Simulation summary

formula & symmetry & functional & result \\
\hline
monoclinic Ti$_{3}$K$_{4}$S$_{14}$ & C2/c & DFT-r2SCAN & bulk over shear modulus 1.99; longitudinal sound speed 3.74 km/s; transverse sound speed 2.05 km/s; mean sound speed 2.29 km/s; Debye temperature 235 K; minimum lattice thermal conductivity 0.52 W/(m K) \\
monoclinic U$_{3}$Na$_{9}$Si$_{4}$O$_{20}$F$_{2}$ & P2/m & r2SCAN+U & formation energy -2.93 eV/atom \\
LaPtZn2Ge & Imm2 & DFT-r2SCAN & states at the Fermi level per eV per atom of its element (La 5d) 0.96; states at the Fermi level per eV per atom of its element (La 4f) 0.084; states at the Fermi level per eV per atom of its element (Pt 5d) 0.29; states at the Fermi level per eV per atom of its element (Zn 3d) 0.014; states at the Fermi level per eV per atom of its element (Ge 4s) 0.045; states at the Fermi level per eV per atom of its element (Ge 4p) 0.37 \\
orthorhombic RaH$_{2}$F$_{4}$ & Fddd & DFT-HSE06 & calculated least direct gap 8.92 eV; calculated band gap with spin-orbit coupling 8.69 eV; calculated least direct gap with spin-orbit coupling 8.71 eV \\
monoclinic PuKCsBr$_{6}$ & Cc & r2SCAN+U & electrons per atom (filled shells, Cs 5p) 6.0; band centre from the valence band top (filled shells, Cs 5p) -6.51 eV; electrons per atom (filled shells, K 3p) 6.0; band centre from the valence band top (filled shells, K 3p) -12.38 eV; electrons per atom (filled shells, Pu 6d) 2.3; electrons per atom (filled shells, Pu 5f) 4.9 \\
Y3PdGa5 & P-62m & DFT-r2SCAN & electrons per atom (filled shells, Ga 4p) 2.3; band centre from the Fermi level (filled shells, Ga 4p) -2.87 eV \\
W2MoNiB3 & Cmcm & DFT-r2SCAN & electrons per atom (filled shells, B 2p) 2.6; band centre from the Fermi level (filled shells, B 2p) -5.49 eV \\
trigonal AlBaRbF$_{6}$ & P$\bar{3}$1c & DFT-HSE06 & calculated least direct gap 8.30 eV; calculated band gap with spin-orbit coupling 8.31 eV \\
triclinic MnHg$_{2}$CsI$_{8}$ & P$\bar{1}$ & r2SCAN+U+rVV10 & electrons per atom (filled shells, Cs 5p) 6.0; band centre from the Fermi level (filled shells, Cs 5p) -7.56 eV; electrons per atom (filled shells, Hg 5d) 10; band centre from the Fermi level (filled shells, Hg 5d) -6.33 eV; electrons per atom (filled shells, Mn 3d) 5.3; band centre from the Fermi level (filled shells, Mn 3d) -4.01 eV \\
trigonal Nb$_{2}$Se$_{3}$ & P3m1 & r2SCAN+rVV10 & mean Bader basin volume (Nb) 14.3 Å³; mean Bader basin volume (Se) 24.3 Å³ \\
Mn3Pd12Pt & P4/mmm & DFT-r2SCAN & plasma frequency 5.05 eV; rms Fermi velocity 4.09 ×10⁵ m/s; resistivity times mean free path 10.6 ×10⁻¹⁶ Ω m²; lowest plasma frequency 4.69 eV; highest plasma frequency 5.23 eV; resistivity times mean free path along best axis 9.62 ×10⁻¹⁶ Ω m² \\
AcH2 & Fm-3m & DFT-r2SCAN & volume 17.3 Å³/atom \\
monoclinic AlAuK$_{2}$Cl$_{6}$ & C2 & DFT-HSE06 & calculated band gap 5.31 eV \\
orthorhombic BiAu$_{3}$ & Pmmn & DFT-r2SCAN & permittivity at 633 nm (ε1) -7.0; permittivity at 633 nm (ε2) 21 \\
monoclinic praseodymium scandium borate & - & DFT-r2SCAN & mean Bader basin volume (Pr) 17.4 Å³; mean Bader basin volume (Sc) 8.4 Å³; mean Bader basin volume (B) 1.5 Å³; mean Bader basin volume (O) 14.4 Å³ \\
tetragonal Ga$_{4}$Co$_{4}$Ba$_{3}$ & I$\bar{4}$2m & DFT-r2SCAN & mean Bader basin volume (Ba) 26.1 Å³; mean Bader basin volume (Co) 16.4 Å³; mean Bader basin volume (Ga) 23.8 Å³ \\
Ca5Au6In & Immm & DFT-r2SCAN & colour CIELAB (L*) 83; colour CIELAB (a*) 3; colour CIELAB (b*) 9; colour CIELAB (C*) 10 \\
monoclinic Rh$_{2}$CoTe$_{4}$ & C2/m & DFT-r2SCAN & elastic constant (C44) 56.3 GPa; elastic constant (C55) 43.8 GPa; elastic constant (C66) 30.5 GPa; elastic constant (C15) -14.4 GPa; elastic constant (C25) 5.1 GPa; elastic constant (C35) -3.2 GPa \\
BaMg10Al2 & Fmmm & DFT-r2SCAN & field gradient Vzz (Ba) -1.75 ×10²¹ V/m²; field gradient's asymmetry (Ba) 0.63; quadrupole coupling size (Ba) 10.0 MHz; highest NQR line (Ba) 5.32 MHz; field gradient Vzz (Al) -0.96 ×10²¹ V/m²; field gradient's asymmetry (Al) 0.42 \\
Sc2Ga3Si2 & C2/m & DFT-r2SCAN & elastic constant (C44) 76.3 GPa; elastic constant (C55) 64.3 GPa; elastic constant (C66) 59.0 GPa; elastic constant (C15) 5.9 GPa; elastic constant (C25) 2.5 GPa; elastic constant (C35) 15.5 GPa \\
tetragonal Ir$_{3}$Ti$_{2}$Mg & P4/mmm & DFT-r2SCAN & permittivity at 633 nm (ε1) 11; permittivity at 633 nm (ε2) 24 \\
tetragonal ZnMgLaGe$_{2}$ & I$\bar{4}$m2 & DFT-r2SCAN & quadrupole coupling size (Mg) 2.45 MHz; highest NQR line (Mg) 0.736 MHz; field gradient Vzz (Zn) 0.10 ×10²¹ V/m²; field gradient's asymmetry (Zn) 0.00; quadrupole coupling size (Zn) 0.306 MHz; highest NQR line (Zn) 0.092 MHz \\
monazite-type bismuth(III) phosphate & - & DFT-r2SCAN & field gradient Vzz (Bi) -6.41 ×10²¹ V/m²; field gradient's asymmetry (Bi) 0.79; quadrupole coupling size (Bi) 65.4 MHz; highest NQR line (Bi) 10.3 MHz; field gradient Vzz (P) 2.12 ×10²¹ V/m²; field gradient's asymmetry (P) 0.79 \\
monoclinic V$_{3}$IBr$_{7}$ & Cm & DFT-HSE06 & sizes of the largest moments within atomic spheres (V) 2.54 μB \\